Simulation summary

SrHI in P4/nmm (gap: HSE06, wavelength: 532, thickness: 500) was studied in r²SCAN with independent particles and HSE06's gap, at 532 nm, where its real part of the refractive index at 532 nm (provided the direct gap exceeds the photon energy) equals 2.04 and its Δn at 532 nm (for hν < direct E_g) equals 0.011.
Hg2B5O9Cl·H2O in P1 (gap: HSE06, wavelength: 532, thickness: 500) was studied in PBEsol with independent particles and HSE06's gap, at 532 nm, where its real part of the refractive index at 532 nm (provided the direct gap exceeds the photon energy) equals 1.90 and its Δn at 532 nm (for hν < direct E_g) equals 0.125.